Task: estimate the PBEsol + harmonic transition-state theory on rescaled r²SCAN geometries and vibrations result for H diffusing interstitially in molybdenum in Im3̄m (no tunneling) (remark: the same calculation in r2SCAN missed its lab check on activation energies).
Answer: log₁₀ D (D in m²/s) at 100 °C -8.7, log₁₀ D (D in m²/s) at 400 °C -7.8, log₁₀ D (D in m²/s) at 800 °C -7.4, diffusion E_a (local Arrhenius slope, 400 °C) 0.15 eV and log₁₀ of the diffusivity prefactor in m²/s at 400 °C -6.7

Q: What does PBEsol + harmonic transition-state theory on rescaled r²SCAN geometries and vibrations give for H migration by the interstitial mechanism in IrO2 in P42/mnm (no tunneling, in the fastest direction, along [001]) (remark: not checked against measurements)?
A: The log₁₀ D (D in m²/s) at 100 °C is -15.2, the log₁₀ D (D in m²/s) at 400 °C is -11.1, the log₁₀ D (D in m²/s) at 800 °C is -9.1, the diffusion E_a (local Arrhenius slope, 400 °C) is 0.70 eV and the log₁₀ of the diffusivity prefactor in m²/s at 400 °C is -5.9.

Task: estimate the r²SCAN + harmonic transition-state theory result for H migration by the interstitial mechanism in V2N in P-31m (no tunneling, in the slowest direction, along [001]) (remark: not checked against measurements; reaching this path from the most stable site may cost more).
Answer: log₁₀ D (D in m²/s) at 100 °C -23.9, log₁₀ D (D in m²/s) at 400 °C -15.8, log₁₀ D (D in m²/s) at 800 °C -12.1, diffusion E_a (local Arrhenius slope, 400 °C) 1.33 eV and log₁₀ of the diffusivity prefactor in m²/s at 400 °C -5.9

Q: What does PBEsol + harmonic transition-state theory on rescaled r²SCAN geometries and vibrations give for H diffusing interstitially in Ti₂AlN in P6₃/mmc (no tunneling, in the fastest direction, within the (001) plane) (remark: not checked against measurements)?
A: The log₁₀ D (D in m²/s) at 100 °C is -12.4, the log₁₀ D (D in m²/s) at 400 °C is -9.7, the log₁₀ D (D in m²/s) at 800 °C is -8.4, the diffusion E_a (local Arrhenius slope, 400 °C) is 0.44 eV and the log₁₀ of the diffusivity prefactor in m²/s at 400 °C is -6.4.

Task: estimate the r²SCAN+rVV10 + harmonic transition-state theory on rescaled r²SCAN geometries and vibrations result for Cl diffusing interstitially in ruthenium aluminide in Pm3̄m (remark: not checked against measurements; the small cell strains the saddle, raising its energy; most of the impurity would be trapped at vacancies, so a measured diffusivity would be lower).
Answer: log₁₀ D (D in m²/s) at 100 °C -26.0, log₁₀ D (D in m²/s) at 400 °C -17.2, log₁₀ D (D in m²/s) at 800 °C -13.1, diffusion E_a (local Arrhenius slope, 400 °C) 1.46 eV and log₁₀ of the diffusivity prefactor in m²/s at 400 °C -6.3

Q: What does PBEsol + harmonic transition-state theory on rescaled r²SCAN geometries and vibrations give for C diffusing interstitially in vanadium in Im3̄m (remark: the same calculation in r2SCAN missed its lab check on diffusivities; run without spin, though r2SCAN would give the crystal moments)?
A: The log₁₀ D (D in m²/s) at 100 °C is -22.0, the log₁₀ D (D in m²/s) at 400 °C is -15.2, the log₁₀ D (D in m²/s) at 800 °C is -12.0, the diffusion E_a (local Arrhenius slope, 400 °C) is 1.14 eV and the log₁₀ of the diffusivity prefactor in m²/s at 400 °C is -6.6.

Task: estimate the PBEsol + harmonic transition-state theory on rescaled r²SCAN geometries and vibrations result for S migration by the interstitial mechanism in TiN in Fm-3m (at rest S takes a site of N and pushes that atom out) (remark: not checked against measurements; the small cell strains the interstitial, raising its energy; the small cell strains the saddle, raising its energy; most of the impurity would be trapped at vacancies, so a measured diffusivity would be lower).
Answer: log₁₀ D (D in m²/s) at 100 °C -44.0, log₁₀ D (D in m²/s) at 400 °C -27.4, log₁₀ D (D in m²/s) at 800 °C -19.7, diffusion E_a (local Arrhenius slope, 400 °C) 2.76 eV and log₁₀ of the diffusivity prefactor in m²/s at 400 °C -6.8

Q: What does PBEsol + harmonic transition-state theory on rescaled r²SCAN geometries and vibrations give for P diffusing interstitially in ruthenium metal in P6₃/mmc (in the slowest direction, within the (001) plane) (remark: not checked against measurements; the small cell strains the interstitial, raising its energy; the small cell strains the saddle, raising its energy; most of the impurity would be trapped at vacancies, so a measured diffusivity would be lower)?
A: The log₁₀ D (D in m²/s) at 100 °C is -20.9, the log₁₀ D (D in m²/s) at 400 °C is -14.3, the log₁₀ D (D in m²/s) at 800 °C is -11.2, the diffusion E_a (local Arrhenius slope, 400 °C) is 1.10 eV and the log₁₀ of the diffusivity prefactor in m²/s at 400 °C is -6.1.